Calculated properties

Crystal  Case  Method  C-H distance in the transition state (breaking bond) [Å]  Magnitude of the transition state's imaginary frequency (rigid slab) [cm-1]  Net Bader charge on the adsorbate in the transition state [e]  Zero-point correction to the forward barrier [eV]
Ir(CH2CHCH2)3* → Ir(CH2CHCH2)2(CH2CHCH)* + H* on Ir(211) already carrying 7.7 × 10¹⁴ CO/cm²  1.82 nm² of surface per periodic cell  rev-vdW-DF2  1.57  749  0.14  -0.16
dissociation of adsorbed CHCC into adsorbed CCC and H on the Al/Ru-terminated RuAl(110) surface  -  rev-vdW-DF2  1.55  905  -1.52  -0.15
the reaction Ru(CH2CHCH2)2(cod)* → Ru(CH2CHCH2)(CH2CHCH)(cod)* + H* on Ru(0001) precovered with 7.5 O per nm²  1.59 nm² cell, cod: 1,5-cyclooctadiene  rev-vdW-DF2  1.69  706  0.28  -0.15